SnBr₂ (Pnma), V_{Br} migration, ion charge: -1, path: the easiest by HSE06 on a learned potential's paths => migration energy 0.29 eV
(011) MgRuO₄ surface (Pnc2), terminated by O over Ru by r2SCAN => workfunction 6.37 eV
In₂Te₅ (Cc) by r2SCAN+rVV10 => exfoliation energy 18.5 meV Å⁻², exfoliation energy E_exf 95 meV atom⁻¹, depth of the monolayer valence band maximum below the vacuum level 5.23 eV
monoclinic HfO₂, zirconium interstitial migration, +4 charge state by r2SCAN (remark: this method missed its lab check) => migration barrier along [1 0 0] 2.37 eV
Zr2ZnN (Cmcm), (021) surface, ending in ZrZn over N by r2SCAN => surface energy per unit area 2.09 J m-2
Gd₀.₂₅Y₁.₇₅O₃ (Ia3̄), chemically disordered alloy by r2SCAN => E_mix 1.2 meV atom⁻¹, Ω (regular solution model) 0.027 eV per shared site, net magnetic spin moment μ_spin 0.00 μ_B/atom, ρ 5.37 g/cc, deviation from Vegard's law, (V − V_Vegard)/V_Vegard 0.0 %
(011̄2) Sr₃Fe₂RuO₉ surface (P3̄m1), terminated by half a layer of O over 0.5 Ru (out of SrRuO), half a layer of O and SrFeO by r2SCAN => workfunction 4.86 eV
NaLi₃SiO₄ (I4₁/a), thulium dopant on a sodium site (TmNa) by r2SCAN with HSE06 band edges (remark: further charges may be stable) => ZPL energy for hole capture by the +1 charge state 5.16 eV, relaxation energy for hole capture in charge state +1 1.46 eV, mean phonon energy ħω for hole capture at q = +1 51 meV, lower-bound Huang-Rhys factor for capture of a hole by the defect with charge +1 29.0, classical energy barrier for hole capture by multiphonon emission at charge +1 2.33 eV, vertical emission energy for radiative hole capture by the +1 state 3.69 eV
La2MgCo (C2/m), (100) surface, ending in La over La and Co and, on the other side, ending in Mg over Mg by r2SCAN => mean E_surf 0.77 J m-2, mean tensile surface stress averaged over in-plane directions 0.2 N/m
CuScHfSe4 (Imma), N on Se's site, site 8h at 0 0.01 0.25 by HSE06 => E(0/-) - E_VBM 0.00 eV, E_CBM - E(0/-) 0.59 eV
Ni₄B₃ (C2/c), dilute As impurity by r2SCAN (remark: it replaces B) => E_sol at the solubility limit 2.11 eV, volume change of the host lattice 8.8 Å³ per solute atom
(001) BaSn₂O₂(OH)₂ surface (P2₁/m), terminated by Sn over Sn and H by r2SCAN+rVV10 => outward relaxation of surface Sn atoms relative to the slab center 0.08 Å
K₂LiInAs₂ (Cmce), lithium-on-potassium antisite defect (LiK), Wyckoff site 8f, x = 0, y = 0.17, z = 0.73, optimal growth conditions for forming this defect by r2SCAN+rVV10 with HSE06 band edges => formation energy in the +2 charge state with the Fermi level at the valence band maximum 1.23 eV, formation energy in the 0 charge state with the Fermi level at the valence band maximum 0.33 eV
Cu6TaNbS8 (P-4m2), (100) surface, ending in half a plane of Cu2S2 over CuTaS2, Cu2S2 and CuNbS2, from the bulk band edges by HSE06 => electron affinity (EA) 2.82 eV
(001) NiP surface (Cmc2₁), terminated by half a layer of P over P and, on the other side, terminated by half a layer of P over 2 Ni by r2SCAN => mean E_surf 1.30 J m-2, mean tensile surface stress averaged over in-plane directions 2.4 N/m
(201̄) SrNi₂(PO₄)₂·2H₂O surface (C2/m), terminated by half a layer of SrNi₂ over 2 O, from the bulk band edges by r2SCAN+U => electron affinity (EA) 1.55 eV